Simulation summary

an O dangling bond (backed by one Si) near the interface of amorphous SiO2 on monolayer MoS2, 1.6 Å into the amorphous SiO2 from interface 1, total charge 0, reaction: O-H + H′2 → O-H′ + HH′; HISS (remark: one path at one site in one model; the same calculation in HSE06 missed its lab check); energy of the initial state relative to the neutral passivated site alone and H2 in the gas -0.05 eV; energy of the transition state relative to the neutral passivated site alone and H2 in the gas 2.26 eV; energy of the final state relative to the neutral passivated site alone and H2 in the gas -0.05 eV
O-Hf2 dangling bond near the amorphous-HfO2/monolayer-WS2 heterointerface, 1.2 Å into the amorphous HfO2 from interface 1, total charge 0, reaction: O-H + H′2 → O-H′ + HH′; HSE06+D3(BJ) (remark: one path at one site in one model; not checked against measurements); energy of the initial state relative to the neutral passivated site alone and H2 in the gas 0.05 eV; energy of the transition state relative to the neutral passivated site alone and H2 in the gas 1.34 eV; energy of the final state relative to the neutral passivated site alone and H2 in the gas 0.05 eV
dangling orbital on arsenic back-bonded to two Ga atoms close to where Al2O3 meets the As-terminated (001) face of GaAs, 0.7 Å into the GaAs from interface 1, the upper As-terminated (001) face of GaAs against Al2O3, total charge 0, reaction: As-H + H′2 → As-H′ + HH′; RPBE (remark: one path at one site in one model; an end point may not be fully relaxed; not checked against measurements); energy of the initial state relative to the neutral passivated site alone and H2 in the gas 0.78 eV
unsaturated bond on a Si atom bonded to three other Si atoms, close to the interface of HfSiO4 on Si(001), 0.5 Å into the Si from interface 2, the lower (001) face of Si against HfSiO4, total charge 0, reaction: Si-H + H′2 → Si-H′ + HH′; r2SCAN (remark: one path at one site in one model; the same calculation in HSE06 missed its lab check); energy of the initial state relative to the neutral passivated site alone and H2 in the gas 0.16 eV; energy of the transition state relative to the neutral passivated site alone and H2 in the gas 2.60 eV; energy of the final state relative to the neutral passivated site alone and H2 in the gas 0.15 eV